First-principles data

Within r2SCAN, Sn replacing Ga (Sn_Ga) (site 2 of 2) in Al5Ga4Zn (P-1, No. 2) (1-in-20 replacement) is found to have an electronic density of states near the Fermi level (within about 0.4 eV) of 0.340 states/eV per atom. AlNb2TaB8 (P6/mmm, No. 191) was studied in HSE06, where its electronic density of states near the Fermi level (within about 0.4 eV) equals 0.214 states/eV per atom. Pb replacing Sn (Pb_Sn) in TaSnTiSe6 (P3m1, No. 156) (1-in-4 replacement) was studied in r2SCAN, where its electronic density of states near the Fermi level (within about 0.4 eV) equals 0.339 states/eV per atom. NiPt4Sr2Si3 (P-4m2, No. 115) was studied in HSE06, where its electronic density of states near the Fermi level (within about 0.4 eV) equals 0.482 states/eV per atom.